Calculated properties

CaLaPd4Ga2 [P-6m2], (11-20) surface, 8.7 Å film by hybrid DFT (HSE06) -> workfunction 3.54 eV
MgYScAl [F4̄3m], (110)-oriented surface, 7.5 Å slab by DFT (LDA) -> electronic density of states near the Fermi level (within about 0.2 eV) 0.915 states/eV per atom
MgSc₆Cu₅ [Cmmm], neutral Cu monovacancy (site 3 of 3), 36 atoms per supercell by HSE12 -> electronic density of states near the Fermi level (within about 0.4 eV) 0.495 states/eV per atom
YSnSbO6 [P-31m] by DFT (r2SCAN) -> reciprocal of the direction-averaged inverse hole effective mass 4.284 m_0
AuAl [P6̄m2], substitutional Ge on the Al site, 1 in every 12 substituted by PBEsol+D3(BJ) -> electronic density of states near the Fermi level (within about 0.4 eV) 0.287 states/eV per atom
BeZn₇Te₈ [Amm2], substitutional Cd on the Zn site (site 2 of 4), 1 in every 14 substituted by hybrid DFT (HSE06) -> calculated largest spacing between adjacent energy levels near the Fermi level 2.322 eV, calculated gap between the highest occupied and lowest unoccupied levels 2.322 eV
NiPO₄ [I4₁md] by PET-OMat-S (machine-learned potential) -> cell volume per atom 9.1 Å^3/atom
Hf4GaSnN2 [P-6m2], neutral Ga-on-Hf antisite (site 1 of 2), 32-atom cell by DFT (r2SCAN) -> electronic density of states near the Fermi level (within about 0.4 eV) 0.353 states/eV per atom
TaNb₂C₂ [R3̄m], substitutional Sc on the Nb site, 1 in every 14 substituted by r²SCAN+SOC (remark: doubtful: it includes the strain energy of another functional's geometry) -> substitutional energy -0.31 eV
wurtzite InSb [P63mc], Ir substituting for In, 5.56% Ir by TASK -> calculated gap between the highest occupied and lowest unoccupied levels 0.000 eV
Zr₅In₃, (110) film, film thickness ca. 8 Å, Miller indices {101} in the underlying tetragonal lattice, Sn substitution at the outermost In positions by hybrid DFT (HSE06) -> electronic density of states near the Fermi level (within about 0.2 eV) 0.820 states/eV per atom
In₃BiTe₄ [I4/mmm], (100)-oriented surface, 12.5 Å slab by hybrid DFT (HSE06) -> workfunction 4.36 eV
PtPd₂Au [R3̄m], (101̄0)-oriented surface, 8.0 Å slab by HSE12s -> electronic density of states near the Fermi level (within about 0.2 eV) 0.765 states/eV per atom
Ca2Ag3Ga4Al [P-4m2], neutral Ag vacancy (5-fold site), 30-atom cell by DFT (r2SCAN) -> electronic density of states near the Fermi level (within about 0.4 eV) 0.428 states/eV per atom
SnGeSe₂ [Pmn2₁], substitutional Al on the Sn site, 25% Al doping by SCAN -> net spin magnetic moment per cell 1 μ_B, highest spin moment of any atom 0.187 μ_B
BaCaLa [P4/nmm] by DFT (r2SCAN) -> lattice parameter a 4.029 Å, cell parameter along the c axis 17.71 Å
HgInPSe [R3m], (112̄0)-oriented surface, 10.5 Å slab by r²SCAN+SOC -> calculated band-gap energy 1.05 eV
Mg₃Pd₄Al₂ [P3̄m1], neutral Al-on-Pd antisite defect (8-fold site), 36-atom supercell, referenced to the pure elements by AM05 (remark: doubtful: it includes the strain energy of another functional's geometry) -> E_form 1.42 eV
Mg₂Pb₃S₃Se₂ [R3̄m], (112̄0)-oriented surface, 8.0 Å slab by DFT-PBEsol -> VBM depth below vacuum 5.06 eV
Cr₃GaC₂ [P6₃/mmc], neutral Cr monovacancy (6-fold site), 48-atom supercell, referenced to the pure elements by DFT-PBEsol -> E_form 2.63 eV
BaHf₂O₅ [C2/m], substitutional P on the O site (site 5 of 8), 1 in every 30 substituted by DFT (r2SCAN) (remark: doubtful) -> substitutional energy 6.67 eV
PtNiCu₂ [I4/mmm], substitutional Co on the Ni site, 1 in every 8 substituted by DFT (r2SCAN) -> lattice parameter a 3.664 Å, cell parameter along the c axis 7.335 Å
CaC₄O₄ [I4₁/amd], (110)-oriented surface, 7.3 Å slab by PET-OMat-S (machine-learned potential) -> surface energy σ 0.35 J/m²
TaVSi [P4/nmm], (100)-oriented surface, 8.8 Å slab by hybrid DFT (HSE06) (remark: doubtful: it includes the strain energy of another functional's geometry) -> surface energy σ 3.10 J/m²